Computed values

| formula | symmetry | system | method | remark | result |
|---|---|---|---|---|---|
| IrCuK2H6 | P-3m1 | -0.5% equibiaxial strain in (0001) | PBEsol+SOC | without LO-TO splitting | top zone-centre optical mode 1943 cm⁻¹ |
| Fe2ErSi2 | I4/mmm | +2% equibiaxial strain in (001) | SevenNet-l3i5 (machine-learned potential) | - | strain energy per atom 9.018 meV atom⁻¹; mean in-plane stress σ∥ (positive = tensile) 4.989 GPa |
| InSc2YN4 | I4/mmm | uniaxially strained by +2% along [110], zero transverse strain | GW (G0W0@PBEsol) | - | calculated electronic band gap 1.64 eV |
| ordered In0.5Ga0.5S | P2_1/m | - | r2SCAN+D3(BJ) | - | calculated direct gap Eg,dir 1.561 eV |
| beta-BeO | - | +1% equibiaxial strain in (110) | PBEsol on HSE06 bands + SOC | - | μn (directional avg., T = 300 K) 432.0 cm²/Vs; mean electron mobility in the plane of strain at room temperature 445.2 cm²/Vs; cross-plane electron mobility (normal to the strained plane, 300 K) 405.6 cm²/Vs |
| CdSrO2 | P4/mmm | - | RPA@r2SCAN | - | E_form -1.95 eV/atom |
| InPt3C | Pm-3m | - | PBEsol | without LO-TO splitting | top zone-centre optical mode 376 cm⁻¹ |
| ZrTl2Cl4IBr | Cm | +1.5% equibiaxial strain in (001) | r2SCAN | - | volume 32.7 Å³ per atom |
| Zr3Ge2Sn | P3m1 | - | HSE06 | doubtful: it includes the strain energy of another functional's geometry | E_form 0.09 eV/atom |
| AgPd2V | P4/mmm | - | LDA | - | E_form -0.19 eV/atom |
| SnZnN2 | R-3m | - | r2SCAN | - | E_form 0.16 eV/atom |
| MgCdZn2S4 | I-4 | - | N12-SX | - | calculated electronic band gap 3.41 eV |